DFT results

tetragonal Ag<sub>4</sub>Au<sub>5</sub> in I4/mmm, neutral vacancy on the silver sublattice (V<sub>Ag</sub>), 27-atom simulation cell, Au-rich chemical potentials / TM (remark: doubtful: it includes the strain energy of another functional's geometry) / energy of formation: 1.09 eV
SnPd<sub>2</sub>La<sub>2</sub>, film, in (100) orientation,, about 12 Å thick, orientation given in the ordered crystal's axes, with yttrium in place of the outermost lanthanum / PBEsol / electron work function: 3.26 eV
orthorhombic PtPdNb<sub>2</sub>Ge<sub>2</sub> in Pmc2<sub>1</sub> / PET-OMat-S (machine-learned potential) / bulk modulus K: 187 GPa
orthorhombic Co<sub>2</sub>Rh<sub>2</sub>MoTa<sub>3</sub> in Fmm2 / GAM / cell volume per atom: 14.8 Å³/atom
L11 PtCu in R-3m, Mo substituting for Pt, 1 in 16 / PBEsol / density of states within about 0.4 eV of the Fermi energy: 0.570 states/eV per atom
Hf5Sn3 in P63/mcm, Nb substituting for Hf (8-fold site), 1 in 20 / PBEsol / ΔE<sub>sub</sub>: 0.15 eV
Zr5GaSn2 in I4/mcm / PBEsol (remark: without LO-TO splitting) / top zone-centre optical mode: 235 cm-1
(10-10) hexagonal GaCu<sub>3</sub>Ca<sub>2</sub> surface in P6<sub>3</sub>/mmc, thickness t = 4.6 Å / PBEsol / calculated electronic band gap: 0.00 eV
(110) tetragonal Cu<sub>4</sub>AgCo surface in P4mm, thickness t = 7.3 Å / PBEsol / electron work function: 4.59 eV
antiperovskite Ca<sub>3</sub>GeN, substitutional silicon impurity at the germanium site (Si<sub>Ge</sub>), 1 out of 8 / r2SCAN+rVV10 / ΔE<sub>sub</sub>: 0.56 eV
Cu3NiTe4 in P-43m / revTPSS (remark: doubtful: it includes the strain energy of another functional's geometry) / formation energy: 0.04 eV per atom
TaMo3Se4Te4 in Cm, neutral Te-on-Mo antisite (site 3 of 3), 24-atom cell / r2SCAN+rVV10 / average displacement of first-nearest-neighbor atoms away from the defect site: 0.256 angstrom / maximum host-atom displacement: 0.489 angstrom
rhombohedral CdCN<sub>2</sub> in R-3m, substitutional aluminum impurity at the carbon site (Al<sub>C</sub>), 1 out of 16 / r2SCAN / unit-cell edge length a: 3.548 angstrom / length of lattice vector c: 14.76 angstrom / mean dopant-site bond length (CN = 2): 1.711 angstrom / change in average atomic volume: 1.458 %
(010) orthorhombic Mn<sub>6</sub>V<sub>5</sub>Si surface in Cmmm, thickness t = 12.0 Å / r2SCAN (remark: doubtful) / magnetic moment per atom: 0.52 μ_B/atom
tetragonal Al<sub>4</sub>Ti<sub>2</sub>Hf in I4/mmm, substitutional lead impurity at the aluminum site (Pb<sub>Al</sub>), 1 out of 16 / LDA / density of states within about 0.4 eV of the Fermi energy: 0.722 states/eV per atom
413 MAX phase AlTi<sub>4</sub>N<sub>3</sub>, substitutional chromium impurity at the aluminum site (Cr<sub>Al</sub>), 25% Cr-doped / r2SCAN / unit-cell edge length a: 2.978 angstrom / length of lattice vector c: 23.43 angstrom / mean dopant-site bond length (CN = 12): 2.899 angstrom / change in average atomic volume: -0.033 %
AgAl6 in R-3m, neutral Al interstitial, 28-atom cell / r2SCAN / maximum host-atom displacement: 0.721 angstrom
Ca3PtPd2Ni6 in C2/m, Au substituting for Ni, 1 in 18 / HSE06 (remark: doubtful: it includes the strain energy of another functional's geometry) / ΔE<sub>sub</sub>: -0.66 eV
(110) tetragonal Y<sub>2</sub>Mg surface in P4/mmm, thickness t = 10.3 Å / PBEsol / density of states within about 0.2 eV of the Fermi energy: 1.461 states/eV per atom
(11-20) rhombohedral Al<sub>4</sub>CoRhRu<sub>2</sub> surface in R3m, thickness t = 8.3 Å / WC / density of states within about 0.2 eV of the Fermi energy: 0.797 states/eV per atom
(110) cubic PtCuSb surface in F-43m, thickness t = 10.7 Å / r2SCAN / electron work function: 4.79 eV
(100) β-NaFeO2-type InLiS<sub>2</sub> surface, thickness t = 6.9 Å / PET-OMat-S (machine-learned potential) / surface energy σ: 0.45 J/m^2
(100) tetragonal Ga<sub>2</sub>IrRuSr surface in I-4m2, thickness t = 6.4 Å / PBEsol / density of states within about 0.2 eV of the Fermi energy: 0.885 states/eV per atom
Ga2AlBN4 in P-42m, neutral N interstitial, 32-atom cell / PBEsol / total magnetization of the cell: 1 μ_B / maximum atom-resolved spin moment: 0.370 μ_B